Calculated properties

| compound | space group | case | method | lattice constant a [Å] | c-axis lattice parameter [Å] | crystal density [g/cm³] | average nearest-neighbor distance [Å] | smallest first-neighbour distance of copper [Å] | longest center-to-vertex distance in the Cu coordination polyhedron [Å] |
|---|---|---|---|---|---|---|---|---|---|
| Cu2Ti3TeP6O24 | R3 | -1.5% biaxial strain in the (0001) plane | r2SCAN meta-GGA | 8.533 | 21.48 | 3.561 | 1.618 | 2.226 | 2.411 |